| crystal | space group | theory | remark | bulk modulus [GPa] |
|---|---|---|---|---|
| AlNiRuNb | P4mm, tetragonal | PBEsol | - | 203 |
| AuNiTi2 | P4mm, tetragonal | HSE06 | - | 160 |
| HgCd5Se4Te2 | P3m1, trigonal | PBEsol | - | 47 |
| PtVNb6 | Pm-3, cubic | PBEsol | - | 206 |
| In4AuNiCa2 | Amm2, orthorhombic | HSE03 | - | 60 |
| NiRhSc2 | P4/mmm, tetragonal | MACE-MPA-0 (machine-learned potential) | - | 123 |
| AlReGe | P4/nmm, tetragonal | PBEsol | - | 206 |
| Ga2MgS4 | P-42m, tetragonal | SOGGA | - | 48 |
| CrCu5 | P4/mmm | PBEsol | not the ground state; doubtful | 186 |
| In2Ga2As3Sb | Amm2 | PET-MAD-S 1.6 (machine-learned potential) | - | 54 |
| VCo3S4 | P-43m | PET-OMat-S (machine-learned potential) | - | 46 |
| AlLiS2 | I-42d, tetragonal | PET-OMat-S+D3(BJ) (machine-learned potential) | - | 52 |
| Be2TeO | Cm | PBEsol | - | 52 |
| LaNi3Si | P4mm | PBEsol | - | 130 |
| Ir2FeCr5N2 | I4/mmm, tetragonal | PBEsol | - | 280 |
| PtIrW2 | Cmmm, orthorhombic | PET-MAD-S 1.6 (machine-learned potential) | - | 279 |
| Al2TlCo3 | P4/mmm, tetragonal | PET-OMat-S (machine-learned potential) | - | 141 |
| Rb4H4TeS3 | Cm, monoclinic | PBEsol | - | 17 |
| SnIrSr2N2 | Pmmm, orthorhombic | MACE-MPA-0 (machine-learned potential) | - | 61 |
| Rb4HCl2Br | P2/m, monoclinic | PET-OMAD-S+D3(BJ) (machine-learned potential) | - | 17 |
| ZrSn3Se8 | P2/m | rVV10 | - | 34 |
| AgSrP | P-6m2, hexagonal | SevenNet-0 (machine-learned potential) | - | 60 |
| Sn2BaI6 | R-3m, rhombohedral | rVV10 | - | 16 |
| BaCa3Sn2Bi2 | Fmmm | PBEsol | - | 38 |